compound & system & method & remark & stable defect charge from VBM to CBM of amorphous In$_2$O$_3$ [e] \\
\hline
aluminum substituting for indium near the interface of amorphous HfO$_2$ on amorphous In$_2$O$_3$ & distance from interface 1 into the amorphous In$_2$O$_3$: 0.3 Å & HISS & one site in one model; shallow levels aren't counted & 0.00 \\